r2SCAN run on orthorhombic chromium zirconium vanadium oxide (CrZrV2O6) (Ibca) finished: formation energy per atom = -2.7 eV atom⁻¹